r2SCAN+rVV10 gives one Cu atom adsorbed on 6% biaxially tensile-strained free-standing monolayer h-BN with a single B vacancy (at its final position after adsorption) a Q$_{B}$(Cu) of 1.05 e, an atomic moment of copper by Hirshfeld analysis of 0.83 μ_B, a spin moment of the whole cell (N↑ − N↓) of 2 μ_B and a shortest Cu–N distance d$_{min}$ of 1.85 Å.

r2SCAN on r2SCAN+rVV10 geometries gives a surface Cu atom (bonded to 9 Cu, and to F of the adsorbate; level with the adsorbate-free surface's top heavy atom; one of 3 alike) beside adsorbed atomic F on uncovered (111) face of copper (surface concentration Γ = 1.14 nm⁻²) a ground-state q$_{Bader}$(Cu) of 0.18 e and a net Bader charge of the core-ionized copper atom, core-hole charge included of 0.67 e.

DFT-r2SCAN predicts that the copper interstitial in molybdenum nitride (MoN) (space group Pnma, orthorhombic) has a net Bader charge of copper of 0.33 e, an atomic magnetic moment of copper of 0.0 μ_B, a defect relaxation volume of 13.9 Å3, a closest Cu-N contact of 1.83 Å and a closest Cu-Mo contact of 2.36 Å.

DFT-r2SCAN gives an added Cu atom in a-La$_{2}$Hf$_{2}$O$_{7}$ (charge state q = +1, lowest-energy site per supercell, averaged over supercells) (remark: a learned potential made the glass) a Q$_{B}$(Cu) of 0.64 e and a spin moment of the whole cell (N↑ − N↓) of 0 μ_B.